Compound & Symmetry & Method & Ge 4p electron count per atom (filled states) & S 3p electron count per atom (filled states) & S 3p-band center vs. VBM (occupied states) [eV] \\
\hline
Cr2Ag2GeS6 & C2/m & DFT (r2SCAN) & 2.2 & 4.7 & -2.82 \\